Simulation summary

LAK on r2SCAN geometries predicts that an O atom (bonded to 2 Ga and 1 Zn; 2.55 Å from the defect) at an O vacancy holding two H (charge 0; as two H on metals; the missing O was bonded to 2 In, 1 Ga and 1 Zn; nearest metals In at 2.0 Å, Ga at 2.3 Å, In at 2.5 Å, Zn at 2.5 Å and Zn at 3.4 Å) in low-density non-crystalline InGaZnO4 (mass density 4.75 g/cm³) (remark: such values missed their lab check; a learned potential made the glass) has a NQCC C_Q for ¹⁷O of 4.69 MHz.